r2SCAN meta-GGA predicts that Cs8Au5H (I-4) has a volume of 43.8 Å³/atom.
r2SCAN meta-GGA gives Pd$_{6}$CuZn (P4/mmm) a volume of 14.3 Å³/atom.
r2SCAN meta-GGA gives BiCu$_{3}$Se$_{4}$ (Pmn2$_{1}$) a volume of 23.3 Å³/atom.
r2SCAN+U predicts that orthorhombic F4RbTi (Cmcm, no. 63) has a volume of 17.0 Å³/atom.